First-principles data

[r2SCAN+rVV10] MoO₂Cl₂ adsorbed on bare rutile-phase SnO₂(110), 0.78 intact molecules per nm² (remark: partly dissociated, with a bond stretched by over 18%; at best metastable, as a reacted form is lower in r2SCAN+rVV10; a bond of the surface opens): shortest O(adsorbate)-Sn(surface) bond length = 2.09 Å, shortest Mo(adsorbate)-O(surface) bond length = 1.81 Å, largest change in Mo-O bond length on adsorption = 0.373 Å, largest change in Mo-Cl bond length on adsorption = 0.074 Å